Formula  Space group  System  Method  Lowest optical phonon frequency at Γ (imaginary shown as negative) [cm^-1]
BeZn3O4  I-42m  at 2.5 GPa  SevenNet-0 (machine-learned potential)  138.6